DFT results

crystal & space group & theory & result \\
\hline
FeV$_{2}$O$_{6}$ & P2$_{1}$/c, monoclinic & r2SCAN+U & electron effective mass m$_{e}$* along the b direction 7.0 m_e; effective electron mass at 6° to the c direction 15 m_e; electron effective mass at 6° from the normal to the bc plane 30 m_e \\
K$_{2}$ReBr$_{4}$Cl$_{2}$ & C2/m, monoclinic & r2SCAN+rVV10 & effective electron mass along a* 2.0 m_e; effective mass of electrons along the crystallographic c axis 3.1 m_e; electron effective mass m$_{e}$* along the b direction 3.1 m_e \\
CuGaI$_{3}$Br & P1, triclinic & r2SCAN+rVV10 & m$_{e}$* at 5° from [1$\bar{1}$0] 0.64 m_e; m$_{e}$* at 6° from [110] 0.84 m_e; m$_{e}$* (⊥ ab) 1.5 m_e \\
Cs$_{3}$InSb$_{2}$ & Ibam, orthorhombic & r2SCAN+rVV10 & electron mass parallel to the a-axis 0.20 m_e; effective mass of electrons along the crystallographic c axis 0.22 m_e; electron effective mass m$_{e}$* along the b direction 0.25 m_e \\
Cu2Ge(PO4)2(OH)2·4H2O & P21/c & DFT-r2SCAN & electron effective mass at 10° from the normal to the bc plane 10 m_e; effective electron mass at 10° to the c direction 35 m_e \\
NaYMnBr$_{6}$ & P$\bar{3}$1c, trigonal & r2SCAN+U+rVV10 & electron mass m* in the basal (ab) plane 1.6 m_e \\
AlSe & C2/m & r2SCAN+rVV10 & electron effective mass m$_{e}$* along the b direction 0.80 m_e; m$_{e}$* at 24° from [101] 0.81 m_e; m$_{e}$* at 6° from [10$\bar{1}$] 1.6 m_e \\
CsPOS$_{2}$ & Immm, orthorhombic & r2SCAN+rVV10 & electron mass parallel to the a-axis 0.61 m_e; electron effective mass m$_{e}$* along the b direction 1.1 m_e; effective mass of electrons along the crystallographic c axis 3.0 m_e \\
Na$_{2}$PaMoO$_{6}$ & C2/m, monoclinic & DFT-r2SCAN & electron effective mass at 3° from the normal to the bc plane 1.7 m_e; electron effective mass m$_{e}$* along the b direction 2.4 m_e; effective electron mass at 3° to the c direction 2.7 m_e \\
ScUS$_{3}$ & Cmcm, orthorhombic & DFT-r2SCAN & electron mass parallel to the a-axis 0.91 m_e; effective mass of electrons along the crystallographic c axis 6.3 m_e; electron effective mass m$_{e}$* along the b direction 15 m_e \\
KMg$_{2}$FeAlSi$_{3}$O$_{12}$ & P1, triclinic & r2SCAN+U & conduction-band effective mass at 16° to the b direction 14 m_e; electron effective mass at 18° from the normal to the bc plane 24 m_e \\
Sr$_{2}$HoPaBi$_{4}$ & P2/m, monoclinic & r2SCAN+rVV10 & electron effective mass m$_{e}$* along the b direction 1.9 m_e; m$_{e}$* at 4° from [101] 2.4 m_e; m$_{e}$* at 6° from [10$\bar{1}$] 12 m_e \\